r2SCAN gives the point defect V(Nb)⁰ in Nb₂Ta₄HfC₇ [P-1, no. 2] (28-atom host supercell) a mean radial displacement of the defect's first coordination shell (positive outward) of 0.058 Å and a largest atomic shift in the host crystal of 0.113 Å.
In experiments on GaZr2 (C16, I4/mcm), the band gap is 0 eV (a metal, no gap). HSE06 predicts that GaZr₂ [P6₃/mmc, no. 194] has a calculated bandgap of 0.0 eV.
r2SCAN predicts that the point defect Zr(Nb) (next to 12 Cr, 3 Nb and 1 W) in Cr₈WNb₃ [P3m1, no. 156] (1 of 9 replaced) has a N(E) within ~0.4 eV of EF of 1.053 states/eV per atom.
PBEsol gives the point defect Sr(Gd) in GdRbTe₄ [P4/nbm, no. 125] (1 of 4 replaced) an a of 6.747 Å, a lattice parameter c of 9.266 Å, a ⟨dNN⟩ (dopant site, 8-fold coordination) of 3.337 Å and a relative variation of the volume per atom of 1.680 %.
r2SCAN gives the (001) face of InBaAs [Pnma, no. 62] (film 9.5 angstroms in thickness) a work function of 3.4 eV.
HSE06+D3 predicts that a sheet of Mg2SeI2 [P-3m1] (2 layers) has a calculated minimum direct band gap of 3.951 eV.
r2SCAN predicts that the (0001) face of AlCo₂Fe₂ [R-3m, no. 166] (film 4.1 angstroms in thickness) has a total magnetic moment per atom of 1.7 μB/atom.
HSE06 gives the (110) surface of Ti5Rh4Pt [P4/mmm] (4.1 Å film) (remark: doubtful: it includes the strain energy of another functional's geometry) a surface energy σ of 2.0 J/m^2.
HISS gives the (11-20) face of Al₂GaNi₄Y [R-3m, no. 166] (film 4.0 angstroms in thickness) a calculated bandgap of 0.0 eV.
r2SCAN0 gives the point defect Nb(Ge) (4-fold site) in germanium nitride [I4₁/amd, no. 141] (1 of 12 replaced) (remark: doubtful: a hybrid seldom loses a moment, so this one has probably kept a false state from its start) a calculated largest energy gap near the Fermi level of 3.084 eV, a calculated gap between the highest occupied and lowest unoccupied levels of 0.000 eV, a net spin magnetisation per cell of 0.000 μ_B and a max. atomic spin moment ms of 0.001 μ_B.
r2SCAN predicts that the point defect Co(Ge) in ZnCu₂GeTe₄ [I-42m, no. 121] (1 of 4 replaced) (remark: doubtful) has a substitution energy of 0.4 eV.
HSE06 gives the (11-20) surface of RbLaSe2 [R-3m] (8.8 Å film) a calculated minimum direct band gap of 3.061 eV.
optPBE-vdW gives Ga₅In₃Sb₈ [P-4m2, no. 115] a calculated gap between the highest occupied and lowest unoccupied levels of 0.000 eV.
HSE06 gives Fe₂Sr₂OSe₂F₂ [I4/mmm, no. 139] (remark: doubtful: it includes the strain energy of another functional's geometry) a ΔHf of -2.4 eV/atom.
PBEsol gives Al₂Cu₈Pt₃Co [Pm, no. 6] a cell volume per atom of 13 Å3/atom.
r2SCAN predicts that the point defect V(Co)⁰ (site 1 of 3) in Co₅Ge [Cmmm, no. 65] (Co-rich environment, 36 atoms per supercell) has a defect formation enthalpy ΔHf of 0.8 eV.
LDA gives the (101) surface of SrAl2Te4 [P4/nbm] (7.7 Å film) an EA of 3.6 eV.
HSE06 gives a film, in (110) orientation, of Au₄PdCa₅ (t ≈ 8 Å, outermost Au atoms replaced with Cu) a N(E) within ~0.2 eV of EF of 0.457 states/eV per atom.
PBEsol gives the (11-20) face of HgLiCsF₆ [P312, no. 149] (film 10.9 angstroms in thickness) (remark: doubtful: the cells may differ in a second way, such as a distortion that only some of them made, so their differences needn't come from the stated change) a surface energy σ of 0.1 J/m^2.
HSE12 predicts that Pb substituting for Mg in Mg2C3 [C2/m] (12.5% Pb) has a calculated largest energy gap near the Fermi level of 1.798 eV and a calculated gap between the highest occupied and lowest unoccupied levels of 1.798 eV.
r2SCAN predicts that AuZr₃ [P4/mmm, no. 123] has an a of 3.241 Å and a lattice parameter c of 8.210 Å.
PBEsol predicts that Ge substituting for Ga (next to 4 N) in Ga3Al2N4P [Cm] (1 in 9) has a substitution energy of 2.0 eV.
optB88-vdW predicts that a (001) film of SrZn (about 12 Å thick, with Si for the outermost Zn) (remark: doubtful: the cells may differ in a second way, such as a distortion that only some of them made, so their differences needn't come from the stated change) has a work function of 0.8 eV.
PET-OMat-S+D3(BJ) (machine-learned potential) gives Li₂KAsBr₆ [R-3, no. 148] a cell volume per atom of 30 Å3/atom.
HSE06+D3(BJ) predicts that a neutral S vacancy (site 1 of 8) in TiSn3S8 [P3m1] (48-atom cell) has a calculated gap between the highest occupied and lowest unoccupied levels of 0.805 eV, a net spin magnetisation per cell of 2 μ_B and a max. atomic spin moment ms of 0.601 μ_B.
LAK gives Mg₆TeSe₅ [C2/m, no. 12] (remark: doubtful) a hole effective mass (harmonic mean over directions) of 0.672 m₀.
PBEsol predicts that the point defect Hᵢ⁰ in hafnium tetraiodide [P-1, no. 2] (Hf-rich environment, 30 atoms per supercell) (remark: doubtful: it includes the strain energy of another functional's geometry) has a defect formation enthalpy ΔHf of 1.6 eV.
sX-LDA predicts that the (010) face of FrSeO₂F [P2₁/m, no. 11] (film 16.5 angstroms in thickness) has an EA of 2.8 eV.
r2SCAN+rVV10 gives the (010) face of CoCa₂TeO₆ [P2₁/c, no. 14] (film 11.2 angstroms in thickness) an ionization potential (IP) of 5.5 eV.
PBEsol predicts that PtNi₃La₂Si₂Ge₂ [I2₁2₁2₁, no. 24] has a ΔHf of -0.9 eV/atom.
HLE17 predicts that the (110) face of HgCd₃Se₄ [Pmc2₁, no. 26] (film 11.3 angstroms in thickness) has an ionization potential (IP) of 7.1 eV.
r2SCAN gives the point defect V(O)⁰ in actinium oxychloride [P4/nmm, no. 129] (24-atom host supercell) a mean radial displacement of the defect's first coordination shell (positive outward) of 0.046 Å and a largest atomic shift in the host crystal of 0.046 Å.